- In6SbAs2P3 (P31m), (10-10) surface, 6.5 Å film: revPBE+D3(BJ) E_vac − E_CBM 3.99 eV